an O vacancy near the interface of HfO2 on GaN(0001), 0.8 Å into the amorphous HfO2 from interface 1, the Ga face, (0001), of GaN against HfO2
functional: HISS
remark: one site in one model; one charge is only metastable; the glass itself may hold the carrier; includes a wider rearrangement of the stack; the same calculation in HSE06 missed its lab check
(0/-1) charge transition level above the VBM of GaN: 5.02 eV
(0/-2) charge transition level above the VBM of GaN: 4.91 eV

an N vacancy with added 2 H near the interface of Si3N4 on the polar faces of GaN, 6.0 Å into the GaN from interface 2, the N face, (000-1), of GaN against Si3N4
functional: HSE06
remark: one site in one model; one charge is only metastable; this method missed its lab check
(+1/0) charge transition level above the VBM of GaN: 3.36 eV